According to HSE06//r2SCAN+rVV10, the removal of one surface atom as SiF4(g) on F-terminated Si(111) (one F per top Si atom) with 3.5 F per nm² additionally adsorbed (cell area 1.15 nm²) (remark: not checked against measurements; a rebuilt layer, which a real surface needn't reach; an upper bound) has an energy cost of removal at the easiest site found, with any ligands abstracted from the surface of 1.73 eV. At the rev-vdW-DF2//r2SCAN+rVV10 level, the removal of one surface atom as H2O(g) on rutile SnO<sub>2</sub>(110), initially bare, after 14.0 H per nm² were adsorbed (cell area 1.29 nm²) (remark: not checked against measurements; a rebuilt layer, which a real surface needn't reach; an upper bound; electrons probably enter the slab's conduction band, so it's sensitive to the cell and method; sensitive to the slab's thickness) shows an energy cost of removal at the easiest site found, with any ligands abstracted from the surface of 0.81 eV.